First-principles data

gas-phase reaction AlCl2(OSiH3) → AlCl(OSiH3) + Cl; r2SCAN-D4//PBE0-D3(BJ) (remark: not checked against measurements); ΔH_diss(298 K) of the bond: 479.3 kJ/mol
gas-phase reaction Cu(hfac)(C2H4) → Cu(hfac) + C2H4, hfac: hexafluoroacetylacetonato; CCSD(T)//PBE0-D3(BJ); ΔH_diss(298 K) of the bond: 168.7 kJ/mol
gas-phase reaction Pt(CO)3(NMe3) → Pt(CO)3 + NMe3; ωB97M-V//PBE0-D3(BJ) (remark: not checked against measurements); ΔH_diss(298 K) of the bond: 26.9 kJ/mol; Gibbs energy change on reaction at 298 K and 1 bar: -19 kJ/mol; Gibbs energy change on reaction at 500 K and 1 bar: -52 kJ/mol; Gibbs energy change on reaction at 700 K and 1 bar: -86 kJ/mol
gas-phase reaction TaCl4(OEt) → TaCl3(OEt) + Cl; r2SCAN-D4//PBE0-D3(BJ); ΔH_diss(298 K) of the bond: 389.0 kJ/mol